DFT results

formula	system	theory	remark	¹⁷O C_Q [MHz]
amorphous InGaZnO4 (cooled at 270 K/ps)	O atom (bonded to 2 In and 1 Zn at 1.95 to 2.11 Å), defect-free, quenched sample 5	r²SCAN with semicore states	such values missed their lab check; a learned potential made the glass	4.81